{"compound": "Sc3Ru2Ga", "space_group": "P4/mmm, tetragonal", "system": "(001) in-plane biaxial strain of +1%", "method": "DFT (r2SCAN)", "density of states N(E) averaged over approximately EF ± 0.2 eV [states/eV per atom]": 0.463, "total energy per atom referenced to zero strain [meV per atom]": 2.329, "average in-plane normal stress (+ tensile, − compressive) [GPa]": 1.975}
{"compound": "SiP2O6F2", "space_group": "P-3", "system": "+1.5% biaxial strain in the (0001) plane", "method": "HLE16", "computed direct gap Eg,dir [eV]": 7.192}
{"compound": "FeWO4Cl", "space_group": "Pmmn, orthorhombic", "system": "UUDD spin arrangement", "method": "DFT-LDA", "total magnetic moment per atom [μB per atom]": 0.00}
{"compound": "Rh8CuNi", "space_group": "P4/mmm, tetragonal", "system": "at 16 GPa", "method": "MS-PBEl", "optical reflectance for 589 nm light [%]": 81.18, "index of refraction at 589 nm": 2.213, "imaginary part of the refractive index at 589 nm": 6.059, "index of refraction at 193 nm": 0.889, "imaginary part of the refractive index at 193 nm": 2.019}
{"compound": "MgBeMn2Te4", "space_group": "Cm, monoclinic", "system": "ε_[010] = +1.5%, uniaxial", "method": "SevenNet-l3i5 (machine-learned potential)", "remark": "doubtful", "total energy per atom referenced to zero strain [meV per atom]": 0.771, "axial stress under uniaxial loading (tensile positive) [GPa]": 0.542}
{"compound": "Si3Bi4", "space_group": "P-43m", "method": "WC", "polycrystalline longitudinal sound velocity [km/s]": 3.057, "speed of sound (shear waves, polycrystal) [km/s]": 1.583, "Debye temperature ΘD from the average sound velocity [K]": 167.8}
{"compound": "InB3N2P2", "space_group": "Pmm2, orthorhombic", "system": "(010) in-plane biaxial strain of -1.5%", "method": "rev-vdW-DF2", "optical reflectance for 589 nm light [%]": 35.84, "index of refraction at 589 nm": 3.190, "imaginary part of the refractive index at 589 nm": 1.527, "index of refraction at 193 nm": 2.605, "imaginary part of the refractive index at 193 nm": 0.743}
{"compound": "Cr8Ir", "space_group": "I4/mmm, tetragonal", "system": "ε_[001] = +3%, uniaxial", "method": "vdW-DF-cx", "computed band gap [eV]": 0.00}